DFT results

| Formula | Space group | System | Functional | Remark | Defect–dislocation binding energy for q = -1, positive for attraction [eV] |
|---|---|---|---|---|---|
| Si | Fd-3m | Al on Si's site at the Frank partial of interstitial type, Burgers vector 1/3⟨111⟩, line along ⟨110⟩, fault plane (111), core structure: 5/7 ring, with every atom fourfold, one defect per 15.4 Å of line | dielectric-dependent r²SCAN hybrid on r²SCAN geometries | the same calculation in r2SCAN missed its lab check | 0.69 |